cubic Al(111) deposited on trigonal Mg4Ta2O9(0001) by r2SCAN+rVV10 with HSE06 band edges (remark: this method failed a lab check: a barrier's change between two metals on one substrate) -> electron barrier 2.87 eV, hole barrier 3.01 eV
hexagonal Ti(0001) deposited on orthorhombic Al4CO4(110), lattice match 2 by r2SCAN+rVV10 with HSE06 band edges (remark: this method failed a lab check: a barrier's change between two metals on one substrate) -> electron barrier 2.09 eV, hole barrier 3.12 eV
Ca(OH)2 on InSe by HSE06 with r2SCAN's spin-orbit shift -> computed lower sheet's gap 2.39 eV, computed upper sheet's gap 5.13 eV
P63/mmc TiSe(10-10) on Fm-3m NbN(100) by r2SCAN+rVV10 -> work of separation 1.19 J/m², shortest distance across 1.93 Å, contact potential 1.11 eV